Computed values

Calculations on amorphous solid Co$_{65}$Mo$_{35}$ (melt-quench amorphous model, starting magnetic order ferromagnetic) with DFT-PBEsol (remark: a learned potential made the glass) yield a typical distance from Mo to the nearest Mo of 2.64 Å, a typical distance from Mo to the nearest Co of 2.39 Å and a typical distance from Co to the nearest Co of 2.32 Å.